First-principles data

Q: What does PET-OMat-S (machine-learned potential) give for Ge2Si2C (Imm2) (-1.2% biaxial strain in the (100) plane)?
A: The strain energy Es is 3.271 meV atom⁻¹ and the average of the two in-plane principal stresses (tension taken as positive) is -2.465 GPa.

Task: estimate the PET-OMat-S+D3(BJ) (machine-learned potential) result for tetragonal hafnium(IV) oxide (shear strain of +4.5% between the [001] and [110] directions).
Answer: strain energy Es 1.921 meV atom⁻¹ and shearing stress (τ) 1.199 GPa